crystal & symmetry & functional & remark & E_f [eV atom⁻¹] \\
\hline
Sr2AlNbO6 & Fm-3m & r²SCAN & - & -3.30 \\
trigonal Hf2WSe2Te4 & P3m1 & HSE06 & doubtful: it includes the strain energy of another functional's geometry & -0.75 \\
rhombohedral FrFeF6 & R-3m & r²SCAN+rVV10 & - & -2.41 \\
monoclinic In6Bi3Te2Se & C2/m & TPSS & doubtful: it includes the strain energy of another functional's geometry & -0.14 \\
cubic La3YP4 & Pm-3m & vdW-DF-C09 & doubtful: it includes the strain energy of another functional's geometry & -1.59 \\
CaNbOsGa & F-43m & LAK & - & -0.15 \\
tetragonal HfZr2Au & P4/mmm & r²SCAN+SOC & - & -0.35 \\
trigonal TiMoS3Te & P3m1 & PBEsol & doubtful: it includes the strain energy of another functional's geometry & -0.92 \\
AuN2Te & P-1 & rVV10 & - & 0.01 \\
Ba2N2H & C2/c & vdW-DF2 & - & -0.85 \\
cubic MgTaCu4 & F-43m & r²SCAN-L & doubtful: it includes the strain energy of another functional's geometry & 0.11 \\
rhombohedral NaTlBa2Br6 & R3 & PBEsol & - & -1.89 \\